Computed values

Y2SeS (space group R3m) was studied in GGA-PBEsol, where its density equals 5.49 g/cm3, its E_compound − E_competing phases equals -9 meV per atom and its density of states at the Fermi level equals 0.16 per eV per atom.
Within r²SCAN, cubic Cu2TiGa (space group Fm-3m) is found to have a bulk modulus B_0 of 151 GPa.
Within a learned potential, on slabs that it relaxed and DFT didn't, orthorhombic Sc2Te (space group Pnma) is found to have a ⟨γ⟩_Wulff (MLIP-relaxed slabs, not DFT-relaxed) of 1.14 J/m², a fractional contribution of the dominant facet family to the Wulff surface area, using MLFF-relaxed rather than DFT-relaxed slabs of 14 %, a Wulff shape flatness (MLIP-relaxed slabs, no DFT relaxation) of 1.1, a Wulff shape elongation (MLIP-relaxed slabs, no DFT relaxation) of 1.05 and an equilibrium morphology sphericity (slabs optimised by ML potential, not by DFT) of 0.97.
A (113) slab of orthorhombic ZrTiPd (space group Amm2) was studied in r2SCAN+rVV10, where its surface energy per unit area equals 2.1 J/m².
Within the study of doping limits (r2SCAN+rVV10, against HSE06's band edges), tetragonal Ag4ZrSe4 (space group I-42m) is found to have an E_CBM − E_pin for n-type doping of 0.68 eV and a lowest Fermi level attainable by p-type doping, referenced to the VBM of 0.44 eV.
tetragonal NaAg7Al8S16 (space group I-4) (without spin polarization) was studied in r²SCAN, where its heat of formation equals -1.0 eV atom⁻¹.
Within G0W0 from r2SCAN, monoclinic Ta3O6N (space group Cm) is found to have a theoretical difference between the direct and fundamental G0W0 band gaps without excitonic effects of 0.40 eV.
rhombohedral Ti2Cr2C3 (space group R-3m) was studied in r²SCAN, where its average surface energy γ_avg of the Wulff particle equals 1.772 J/m², its flatness of the crystal's equilibrium form equals 1.25, its Wulff shape elongation equals 1 and its formation energy of a 5 nm nanoparticle equals -0.388 eV atom⁻¹.
Within GGA-PBEsol, tetragonal LaScSi (space group I4/mmm) is found to have an average surface energy γ_avg of the Wulff particle of 1.01 J/m², a percentage area of the main crystallographic form in the equilibrium habit of 39 %, a flatness of the crystal's equilibrium form of 1.61, a Wulff shape elongation of 1, an equilibrium crystal shape (ECS) sphericity Ψ of 0.89 and a formation energy of a 5 nm nanoparticle of -0.427 eV atom⁻¹.
Within r²SCAN, hexagonal Fe3Ni13 (space group P-6m2) is found to have a maximum local magnetic moment of 3.15 μ_B, a magnetic polarization J of 1.25 T, a spin polarization ratio at the Fermi energy (absolute value) of 63 % and an energy gain of the FM state over the most stable alternative spin configuration of 43 meV per magnetic atom.
Na3As-type Na3Sb was studied in r2SCAN+rVV10, where its heat of formation equals -0.6 eV atom⁻¹. As measured, it has a formation enthalpy of -197.6 kJ/mol, or -0.512 eV/atom.
Within r2SCAN+rVV10, a neutral missing zinc atom in tetragonal Sr2AgZn7 (space group P-4m2) is found to have a vacancy-induced change in total magnetic moment of 0.00 μ_B.